First-principles data

When the (001) Cu5Co2 surface (C2/m) (7.6-Å-thick slab) is calculated with HSE06 hybrid DFT (remark: doubtful: it includes the strain energy of another functional's geometry), the surface energy is 1.69 J/m2.